Calculated properties

| crystal | space group | system | method | remark | result |
|---|---|---|---|---|---|
| Al3InAs4 | P-43m | - | r²SCAN0 | - | computed smallest direct gap 3.027 eV |
| orthorhombic BaRhCoAs2 (barium rhodium cobalt arsenide) | F222 | - | AM05 | - | density of states within about 0.4 eV of the Fermi level 0.793 states/eV per atom |
| tetragonal Ba-Sr-Ca compound BaSr4Ca | P4/mmm | - | WC | - | formation energy -0.01 eV/atom |
| trigonal Li3YP2 (lithium yttrium phosphide) | P-3m1 | - | r2SCAN | - | volume 16.0 Å³/atom |
| monoclinic CdZn2Te3 (cadmium zinc telluride) | Cc | ε_biax = +0.75% in the (001) plane | PBEsol | without LO-TO splitting | highest zone-center phonon frequency 179 cm-1 |
| FeB-type HfSi | Pnma | [010], [100] shear strain component = +1.12% | HSE12s | - | density of states within about 0.2 eV of the Fermi level 0.178 states/eV per atom; energy relative to the unstrained cell 1.068 meV/atom; shear stress 1.793 GPa |
| rhombohedral MgPb3SnS5 (magnesium lead tin sulfide) | R3m | - | HSE06 | - | formation energy -0.69 eV/atom |
| Rh2AgIn | P4/mmm | - | HSE03 | without LO-TO splitting | highest zone-center phonon frequency 197 cm-1 |